Calculated properties

RbNbF6 in R-3; DFT (r2SCAN); Rb RMS displacement per axis at 0 K: 0.057 Å; Nb RMS displacement per axis at 0 K: 0.045 Å; F RMS displacement per axis at 0 K: 0.079 Å
LiCaGaN2 in P2_1/c; DFT (r2SCAN); Li RMS displacement per axis at 0 K: 0.078 Å; Ca RMS displacement per axis at 0 K: 0.046 Å; Ga RMS displacement per axis at 0 K: 0.036 Å; N RMS displacement per axis at 0 K: 0.054 Å
YNiSi in Pnma; DFT (r2SCAN); Y RMS displacement per axis at 0 K: 0.038 Å; Ni RMS displacement per axis at 0 K: 0.046 Å; Si RMS displacement per axis at 0 K: 0.050 Å
AuCd-type NbPt; DFT (r2SCAN); Nb RMS displacement per axis at 0 K: 0.034 Å; Pt RMS displacement per axis at 0 K: 0.028 Å
Te2SeO7 in Pmn2_1; r2SCAN+rVV10; Te RMS displacement per axis at 0 K: 0.037 Å; Se RMS displacement per axis at 0 K: 0.040 Å; O RMS displacement per axis at 0 K: 0.065 Å
K4Na2TeO6 in P2_1/c; DFT (r2SCAN); K RMS displacement per axis at 0 K: 0.060 Å; Na RMS displacement per axis at 0 K: 0.069 Å; Te RMS displacement per axis at 0 K: 0.031 Å; O RMS displacement per axis at 0 K: 0.060 Å
BaSrAuN in Cmcm; r2SCAN+rVV10; Ba RMS displacement per axis at 0 K: 0.040 Å; Sr RMS displacement per axis at 0 K: 0.042 Å; Au RMS displacement per axis at 0 K: 0.045 Å; N RMS displacement per axis at 0 K: 0.068 Å
pyrite-type SiN2; DFT (r2SCAN); Si RMS displacement per axis at 0 K: 0.036 Å; N RMS displacement per axis at 0 K: 0.042 Å